Computed values

## 2D PbSnSSe sheet with the SnS prototype structure, Sn and Se on the upper face and Pb and S on the lower face, relaxed from a polar start
r2SCAN+rVV10 results
remark: not checked against measurements
armchair-direction cell parameter: 4.283 angstrom
length of the zigzag lattice vector: 4.217 angstrom
separation of the two outermost atomic planes: 2.85 angstrom
polar cation displacement along the armchair direction: 0.185 angstrom
2D polarization (in-plane): 159 pC/m
electrostatic potential difference (top vacuum minus bottom vacuum): -0.791 V